* HfRhCuAl [F-43m]: DFT (r2SCAN) DOS within ~0.2 eV of E$_F$ 0.551 states/eV per atom, avg. Fermi velocity v$_F$ 4.475 10⁵ m/s
* (110) Zr$_2$RuPd surface [P4/mmm], 9.1 Å film: WC DOS within ~0.2 eV of E$_F$ 0.848 states/eV per atom
* TiNbMo$_4$Ru$_2$ [R-3m]: hybrid DFT (HSE06) DOS within ~0.2 eV of E$_F$ 0.774 states/eV per atom
* WO2 [Fm-3m], (110) surface, 3.5 Å film: OFR2 DOS within ~0.2 eV of E$_F$ 0.759 states/eV per atom
* (001) BaAg$_4$Zn$_4$ surface [I4/m], 9.1 Å film: DFT (r2SCAN) (remark: doubtful) DOS within ~0.2 eV of E$_F$ 0.388 states/eV per atom
* MgRh2Al [P4/mmm], (110) surface, 10.6 Å film: SCAN+rVV10 DOS within ~0.2 eV of E$_F$ 0.365 states/eV per atom
* ScCrAs2 [R-3m], (11-20) surface, 3.8 Å film: DFT (PBEsol) DOS within ~0.2 eV of E$_F$ 0.702 states/eV per atom, DOS spin polarization near E$_F$ 80.27 %, largest atomic spin magnetic moment 2.661 Bohr magnetons
* TiTa2Ru4Al [P4/mmm], (110) surface, 10.9 Å film: HSEsol DOS within ~0.2 eV of E$_F$ 0.335 states/eV per atom
* MnAlSi [P4/nmm]: DFT (PBEsol) DOS within ~0.2 eV of E$_F$ 0.527 states/eV per atom, DOS spin polarization near E$_F$ -56.44 %, Hill-averaged shear modulus G$_H$ 70.66 GPa, modulus of elasticity (Hill average) 183.4 GPa, single-crystal elastic constant C11 221.3 GPa, single-crystal elastic constant C12 123.2 GPa
* (100) Mg$_2$LaSnGe surface [I4mm], 8.8 Å film: DFT-LDA DOS within ~0.2 eV of E$_F$ 0.605 states/eV per atom
* Pt3Cu4 [C2/m], (100) surface, 15.6 Å film: MGGAC DOS within ~0.2 eV of E$_F$ 0.492 states/eV per atom
* HfZr2C3 [I4/mmm]: DFT (PBEsol) DOS within ~0.2 eV of E$_F$ 0.141 states/eV per atom